Computed values

* a-InGaZnO (In:Ga:Zn = 2:3:1), O atom (neighbours Ga at 1.86 Å (which has 4 O), In at 2.05 Å (5 O), Ga at 2.23 Å (5 O)), defect-free, melt-quenched sample 6, broadened by 1 eV, energy scale aligned to the experimental peak of ZnO: LAK with a full core hole on r²SCAN geometries (remark: such values missed their lab check; a learned potential made the glass) onset of the O K-edge absorption (where the cross-section reaches 0.25 Mb) 531.69 eV, centroid of the O K-edge absorption (over 528 to 548 eV) 538.16 eV, peak energy of the O K-edge absorption (1st of 4 peaks) 533.9 eV, peak energy of the O K-edge absorption (2nd of 4 peaks) 536.2 eV, peak energy of the O K-edge absorption (3rd of 4 peaks) 542.4 eV, peak energy of the O K-edge absorption (4th of 4 peaks) 545.0 eV
* Si-rich hydrogenated amorphous silicon nitride (a-SiN:H, 13 at.% H, Si52N56H16 supercell), one Ar atom, guest in the most stable position of one cell, its centre 2.11 Å from the nearest atom of the empty glass, nearest guest–host pair Ar–H at 2.38 Å: rev-vdW-DF2 on r²SCAN+rVV10 geometries (remark: not checked against measurements; the glass is a bond-switching model) solution energy (from the free gas, negative if bound) 0.41 eV
* HfB2 (P6/mmm, #191), AlB2-type, (10-10)[-12-10] shear, other stress components relaxed: DFT-r2SCAN shear modulus (at small strain) 278 GPa
* a-InGaZnO (In:Ga:Zn = 1:2:1), O atom (neighbours Ga at 1.85 Å (which has 4 O), In at 2.10 Å (6 O), In at 2.11 Å (6 O)), defect-free, melt-quenched sample 6, broadened by 1 eV, energy scale aligned to the experimental peak of ZnO: r²SCAN with a full core hole (remark: such values missed their lab check; a learned potential made the glass) onset of the O K-edge absorption (where the cross-section reaches 0.25 Mb) 531.90 eV, centroid of the O K-edge absorption (over 528 to 548 eV) 538.47 eV, peak energy of the O K-edge absorption (1st of 2 peaks) 533.8 eV, peak energy of the O K-edge absorption (2nd of 2 peaks) 538.4 eV
* Zn-on-Al substitutional defect near the amorphous Al2O3/amorphous InGaZnO4 heterointerface, z = 0.0 Å into a-InGaZnO4 (z = 0 at interface 1), bonding neighbors: 5 O: HISS (remark: one site in one model; a metastable level in HSE06; involves a charge at which the stack's own anions bond to each other; the same calculation in HSE06 missed its lab check) transition level above valence band of amorphous InGaZnO4 (+1/0) 2.50 eV
* Si28B24N54C8H10 model of amorphous SiBCN with 8 at.% hydrogen, reaction B-C + HBr → B-Br + H-C of one molecule with one B-C bond, one representative reaction site, r(B–C) = 1.57 Å, first shell of attacked B: 2 N + 1 C, of leaving C: 2 B + 2 Si, at 108°, 113° and 114° from the C–B bond: r²SCAN on r²SCAN+rVV10 geometries (remark: barely checked against measurements; the glass is a bond-switching model; other bonds change too; this glass's gap and easiest reactions may be those of defects; probably about 0.2 eV too low, to judge by coupled cluster on molecules) transition-state energy (relative to the free gas and the empty glass) 4.02 eV, activation barrier (from the molecule's lowest state beside the bond) 1.40 eV
* gas-phase fragmentation of GaH2(NiPr2)⁺ to neutral GaH2 and a rearranged NiPr2⁺ ion: ωB97M-V//ωB97X-D3(BJ) (remark: not checked against measurements) dissociation energy at 0 K 0.53 eV
* SiHI2–H bond-breaking step SiH2I2* → SiHI2* + H* on Si-terminated t-MoSi2(112) with 1.8 C6H6 nm⁻² preadsorbed, 1.65 nm² surface supercell: optB88-vdW//rev-vdW-DF2 (remark: the same calculation in rev-vdW-DF2 missed its lab check on clean surfaces' barriers; the clean surface was searched harder than the layer; the clean surface's cell may differ in width) energy of the transition state less that on the clean surface, both relative to the gas -0.04 eV
* pristine W(110), C atom (in C2H5N; bonded to 2 H and N, and to 2 W of the surface) of the adsorbed product of the step NMe2* → MeN=CH2* + H* (earlier: NMe2 is adsorbed alone), adsorbed at an areal density of 0.88/nm²: PBEsol ΔSCF on r²SCAN+rVV10 geometries (remark: its lab check passed, but had no case like this; the product may have lower forms) core-level C 1s binding energy (from the Fermi level, calibrated to one measured line) 285.24 eV
* hydroxylated α-cristobalite SiO2(101) with 4.9 single silanols per nm², reaction O-H* + MnCp2 → O-Mn(C5H5)* + CpH (first ligand exchange), surface cell area 1.63 nm²: rev-vdW-DF2//r²SCAN+rVV10 (remark: not checked against measurements) adsorption energy before reaction (negative if bound) -1.80 eV, reaction energy (from the separated reactants to the separated products) -0.34 eV, reaction energy (from the separated reactants to the separated products, at the best site found) -0.53 eV, reaction energy (from the separated reactants to the adsorbed products, before desorption) -0.91 eV, desorption energy of the gaseous product 0.58 eV
* bare GaN(10-10) surface, ordered monolayer of the thiol C6H6S (R-SH → RS* + H*, R = phenyl, H* on a surface anion), surface density 4.06 molecules per nm², 2 in each cell: optB88-vdW on rev-vdW-DF2 geometries (remark: this kind of calculation missed its lab check; such changes were mostly too negative) change in work function on coating (the step in the vacuum level, with no band bending) -0.69 eV
* F_O in amorphous In-Ga-Zn-O (In:Ga:Zn = 2:1:2), host O site with Ga/Zn/Zn/In neighbours originally at 1.94/1.98/1.99/2.22 Å: DFT-r2SCAN (remark: a learned potential made the glass; not checked against measurements; one site in one model) Fermi level, counted upwards from the conduction band minimum, at which the ion takes two electrons and parts into a neutral O vacancy and a distant ion (charge +1) 1.12 eV
* inward diffusion of Cl at the Sc-terminated ScSi(010) surface, axes c < a < b, 1.7 Cl atoms/nm², from its most stable site on the surface to that 2.15 to 4.3 Å deep: rev-vdW-DF2 (remark: not checked against measurements; the saddle leads to a state with a displaced host atom) overall barrier (without zero-point energy) 5.72 eV, zero-point correction to the barrier 0 eV, rate prefactor (300 °C) 1.1e+12 s⁻¹
* amorphous form of In2O3, In atom (bonded to 6 O; 3.60 Å from the defect) at interstitial H (charge +1; as a hydroxyl; nearest metals In at 2.4 Å, In at 2.4 Å, In at 2.5 Å, In at 2.7 Å and In at 3.5 Å): LAK on r²SCAN geometries (remark: such values missed their lab check, which had only other elements; a learned potential made the glass; the structure isn't a minimum in HSE06) quadrupole coupling C_Q of ¹¹⁵In 173 MHz
* second transition state in the aqueous cleavage of the Si-N bond of SiH3-NHSiH3 (a cluster model of hydrogen-rich nitride or polysilazane) by H3PO4, 3 further explicit waters, etchant at 1 mol/L, associative path; at this point: Si-N breaks: ωB97M-V/SMD//B3LYP-D4 Si-N Wiberg bond order (bond to the leaving group) 0.07, intrinsic atomic orbital charge on the central Si 0.99 e, intrinsic atomic orbital charge on the leaving N -1.02 e
* diamond (C), substitutional S impurity paired with a substitutional S impurity, most favourable atomic arrangement for each defect charge: DFT-HSE06 transition level above the valence band top at a hydrostatic volume change of -1.5% (+1/0) 3.223 eV, transition level above the valence band top at a hydrostatic volume change of +1.5% (+1/0) 3.210 eV, transition level above the valence band top at -2% biaxial strain in the (001) plane in the most favourable orientation (+1/0) 3.242 eV, transition level above the valence band top at +2% biaxial strain in the (001) plane in the most favourable orientation (+1/0) 3.263 eV, transition level above the valence band top at -1% strain under uniaxial stress along [110] in the most favourable orientation (+1/0) 3.134 eV, transition level above the valence band top at +1% strain under uniaxial stress along [110] in the most favourable orientation (+1/0) 3.279 eV
* MnCl2(10-14), reaction Mn* + THF(g) → Mn(THF)* at a top Mn atom (originally bonded to 5 Cl), 1.58 nm² cell: rev-vdW-DF2//r²SCAN+rVV10 (remark: not checked against measurements) reaction energy of the ligand's uptake -0.92 eV
* reactant complex of the gas-phase ligand exchange MoCl5 + Al(N(CH3)2)3 → Mo(N(CH3)2)Cl4 + Al(N(CH3)2)2Cl, multiplicity = 2: PBE0-D3(BJ)//ωB97X-D3(BJ) (remark: not checked against measurements) enthalpy at 298 K relative to the separated reactants -62.2 kJ/mol
* a-InGaZnO (In:Ga:Zn = 10:1:1), In atom (bonded to 6 O; 3.89 Å from the defect) at interstitial H (charge -1; as H on metal; nearest metals In at 1.9 Å, In at 2.0 Å, Zn at 2.5 Å, In at 3.0 Å and In at 3.6 Å): DFT-r2SCAN (remark: not checked against measurements; a learned potential made the glass; usually not the lowest form at this charge; without the cell's charged background, about 0.2 eV higher per unit of positive charge; with the core hole its sign may differ) initial-state In 1s binding-energy shift (relative to its element's mean in the defect-free film) 0.23 eV, initial-state In 1s binding-energy shift (relative to the same atom without the defect) 0.06 eV
* the gas-phase protolysis NiCl2 + PH3 → Ni(PH2)Cl + HCl: transition-state theory with Eckart tunneling on ωB97M-V//ωB97X-D3(BJ) (remark: this method missed its lab check on rates) log10 of the rate constant in cm³ molecule⁻¹ s⁻¹ (100 °C, high-pressure limit) -23.8, log10 of the rate constant in cm³ molecule⁻¹ s⁻¹ (200 °C, high-pressure limit) -21.3, log10 of the rate constant in cm³ molecule⁻¹ s⁻¹ (300 °C, high-pressure limit) -19.6, log10 of the rate constant in cm³ molecule⁻¹ s⁻¹ (400 °C, high-pressure limit) -18.4
* Pd monomer at an A step (square microfacet) on Hf(0001): transition-state theory on r²SCAN+rVV10 with PBEsol's prefactor (remark: this method missed its lab check on barriers; the slab's magnetism may be an artefact) rate per path of hopping along the step's foot (25 °C) 1500 s⁻¹, rate per path of hopping along the step's foot (100 °C) 110000 s⁻¹, rate per path of hopping along the step's foot (250 °C) 1.5e+07 s⁻¹, rate per path of hopping along the step's foot (400 °C) 2.2e+08 s⁻¹
* Si, substitutional Au impurity paired with a substitutional Sn impurity, charge state +1, S = 1, approximately C_3v symmetry: PBEsol on HSE06 geometries (remark: the ground state is unsure) net spin on all the Au atoms 0.26 electrons, net spin on all the Si atoms 1.72 electrons, net spin on all the Sn atoms 0.02 electrons
* gas-phase reaction SiH2I2 + H2O2 → SiHI2OOH + H2: r²SCAN-D4//ωB97X-D3(BJ) reaction enthalpy at 298 K -87.2 kJ/mol
* a-InGaZnO (In:Ga:Zn = 5:1:3), O atom (bonded to 2 In and 2 Zn; 3.48 Å from the defect) at interstitial H (charge -1; as a hydroxyl; nearest metals Ga at 2.3 Å, Zn at 2.4 Å, In at 2.7 Å, Zn at 2.8 Å and In at 2.9 Å): HSE06 on r²SCAN geometries (remark: such values missed their lab check; a learned potential made the glass; it may ionize in a larger cell; metals trap two of the electrons, and in HSE06 such forms are almost never as stable as charge +1; includes a lasting rearrangement of the glass) quadrupole coupling C_Q of ¹⁷O -3.32 MHz
* pristine Cu(100), ordered monolayer of the phosphonic acid C12H24F3O3P (R-PO(OH)2 → RPO3H* + ½ H2, R = 12,12,12-trifluorododecyl), surface density 3.94 molecules per nm², 1 in each cell: BEEF-vdW on rev-vdW-DF2 geometries (remark: this kind of calculation missed its lab check; such changes were mostly too negative) change in work function on coating 0.16 eV
* intermediate of the gas-phase reaction CoCp2 + Si(OH)3(Si(OH)3) → Co(Si(OH)3)Cp + Si(OH)3(cyclo[CHCHCHCHCH]), doublet, whose only reacting bonds are the old Co-C and the new Co-Si; second reactant: a molecular model of an oxygen vacancy, which is an Si-Si bond; surface modeled: silica: ωB97M-V//ωB97X-D3(BJ) (remark: not checked against measurements) enthalpy at 298 K relative to the separated reactants 39.5 kJ/mol
* Si0.5Ge0.5(100)-(2×1), with one F on each dimer atom, etch step (*Ge)(*GeF)(*Si)SiF + H(g) → (*Ge)(*GeF)SiHF + *Si• (H• breaking the Si-Si back bond), at a site with one Si that starts bonded to F at 1.59, Si at 2.35, Ge at 2.39 and Ge at 2.47 Å, whose 2.35 Å bond breaks, 1.22 nm² cell: HSE06-D3(BJ)//r²SCAN+rVV10 (remark: not checked against measurements; one random arrangement of the alloy) reaction energy (from the separated reactants to the product) -1.05 eV, reaction energy (from the separated reactants to the product, at the best site found) -1.10 eV
* gaseous Cd(C8H18O4)(hfac)2 (C8H18O4 has SMILES COCCOCCOCCOC), from the crystal with space group Pna21, 4 formula units per primitive cell: rev-vdW-DF2 dipole moment 5.54 D, lowest harmonic wavenumber 11 cm-1, mean Cd-O bond length 2.382 Å
* β-Ga2O3 (C2/m, #12), substitutional Ti on the Ga site paired with an O interstitial, charge 0, spin 1/2, on the Ga site with 6 O at a mean 2.00 Å, about C1 symmetry, nucleus: Ga with 6 O at 1.88 to 2.14 Å, 3.35 Å from the atom with the most spin: DD-PBE0 on HSE06 geometries (remark: this charge is never the stable one; the isotropic part lacks core polarization) isotropic ⁶⁹Ga hyperfine coupling a -30.2 MHz, axial ⁶⁹Ga hyperfine coupling b (A∥ = a + 2b) 1.29 MHz
* bilayer of PtSSe (Se-Pt-S from the bottom) on H-MoTe2 in AbA AbC stacking, sites labeled bottom to top, uppercase for anions and lowercase for cations, strained to the same lattice parameter: HSE06-D3(BJ) on r²SCAN+rVV10 geometries (remark: not checked against measurements) electrostatic potential step (vacuum above minus below) -805.9 mV
* 4H-SiC, substitutional S on the C site paired with substitutional vanadium on the Si site, 4H polytype, charge +2, spin 1/2, on the quasi-cubic site of C and the quasi-cubic site of Si, about Cs symmetry, nucleus: Si with 4 C at 1.87 to 1.90 Å, 3.19 Å from the atom with the most spin, mean of 2 alike: r²SCAN on HSE06 geometries net spin on the atom (in its Voronoi cell) 0.003 electrons
* Co (P6_3/mmc, #194), under (0001)[2-1-10] shear, all other stress components relaxed: DFT-PBEsol (remark: past the first instability in PBEsol) lowest phonon frequency (over a small supercell's wavevectors without the translations, negative if imaginary, at 12.2% shear strain) 1.32 THz, lowest phonon frequency (over a small supercell's wavevectors without the translations, negative if imaginary, at 14% shear strain) -0.51 THz